Within r2SCAN, a (111)-oriented cubic Al20CaCr2 surface [Fd-3m] (terminated by 3 Al over 3 Al and 6 Al) is found to have an E_vac − EF of 4.40 eV.
Within r2SCAN, a (021)-oriented orthorhombic Al5Co6Sc surface [Cmmm] (terminated by Co over Al, Co and Al) is found to have an E_vac − EF of 4.35 eV.
a (001)-oriented tetragonal Ag2Sr5Zn surface [I4/mcm] (terminated by half a plane of Zn over 2 Sr) was studied in r2SCAN, where its E_vac − EF equals 2.91 eV.
a (10-11)-oriented rhombohedral C2Mn3 surface [R-3c] (terminated by Mn over C, Mn and C) was studied in r2SCAN, where its E_vac − EF equals 4.18 eV.
The (110) surface of Hf4NbC4 [I4/m] (ending in half a plane of Nb over HfC) was studied in r2SCAN, where its E_vac − EF equals 2.89 eV.
Within r2SCAN, a (111)-oriented L12 trinickel aluminide surface (terminated by Ni3Al over Ni3Al) is found to have an E_vac − EF of 4.84 eV.
a (0001)-oriented rhombohedral Ag2Cr3NiSe8 surface [R-3m] (terminated by half a plane of Ni over Ag) was studied in r2SCAN, where its E_vac − EF equals 5.09 eV.
Within r2SCAN, a (001)-oriented tetragonal MgPt4Sn3Sr2 surface [P-4m2] (terminated by half a plane of Sr over Pt) is found to have an E_vac − EF of 2.57 eV.
a (10-11)-oriented hexagonal Al3CoLu2 surface [P63/mmc] (terminated by 2 Al over Co) was studied in r2SCAN, where its E_vac − EF equals 4.38 eV.
a (041)-oriented orthorhombic Ru5Si3 surface [Pbam] (terminated by Ru2Si over RuSi) was studied in r2SCAN, where its E_vac − EF equals 4.83 eV.
a (001)-oriented monoclinic O7Sc5 surface [C2/m] (terminated by O over Sc) was studied in r2SCAN, where its E_vac − EF equals 2.28 eV.
Within r2SCAN, the (110) surface of V6GeSb [Pm-3] (ending in GeSb over 2 V) is found to have an E_vac − EF of 4.65 eV.
a (001)-oriented monoclinic Al3InN4 surface [Cm] (terminated by In over N) was studied in r2SCAN, where its E_vac − EF equals 4.34 eV.
a (0001)-oriented trigonal Al5Mo surface [P321] (terminated by MoAl2 over 3 Al, MoAl2, 3 Al, MoAl2, 3 Al, MoAl2, 3 Al, MoAl2, 3 Al and Al) was studied in r2SCAN, where its E_vac − EF equals 4.22 eV.
a (20-1)-oriented monoclinic S2Se3Sn4 surface [C2/m] (terminated by Sn over Se) was studied in r2SCAN+rVV10, where its E_vac − EF equals 4.43 eV.
Within r2SCAN, a (001)-oriented tetragonal HfMgPdZr surface [P4mm] (terminated by Zr over Hf) is found to have an E_vac − EF of 3.66 eV.
Within r2SCAN, the (01-12) surface of Mg23Al30 [R-3] (ending in Al (out of MgAl) over Al, Al, Mg, Al, MgAl, Al, 2 Mg, MgAl, Al, MgAl, MgAl, MgAl, MgAl, Al, MgAl2, MgAl2, Al, MgAl, MgAl, MgAl, MgAl, Al, MgAl, 2 Mg, Al, MgAl, Al, Mg, Al, Al, MgAl and Mg) is found to have an E_vac − EF of 3.98 eV.
a (10-11)-oriented hexagonal GeNTi2 surface [P63/mmc] (terminated by Ge over Ti and N) was studied in r2SCAN, where its E_vac − EF equals 3.72 eV.
a (01-12)-oriented rhombohedral Sb4Ti3Zr surface [R3] (terminated by half a plane of Sb over TiSb) was studied in r2SCAN, where its E_vac − EF equals 4.29 eV.
The (010) surface of B33 HfPt [Cmcm] (ending in Hf over Pt) was studied in r2SCAN, where its E_vac − EF equals 4.09 eV.
Within r2SCAN, the (001) surface of Ti3P-type La3Ge [P42/n] (ending in LaGe over La) is found to have an E_vac − EF of 3.16 eV.
Within r2SCAN, a (010)-oriented orthorhombic In2Mg5 surface [Ibam] (terminated by Mg over Mg and In) is found to have an E_vac − EF of 3.61 eV.
Within r2SCAN, a (100)-oriented cubic RhRuSnZn surface [F-43m] (terminated by ZnSn over RuRh) is found to have an E_vac − EF of 4.00 eV.
The (110) surface of BaMg4Sn2 [P42/mnm] (ending in Ba2Sn2 over 2 Mg) was studied in r2SCAN, where its E_vac − EF equals 2.71 eV.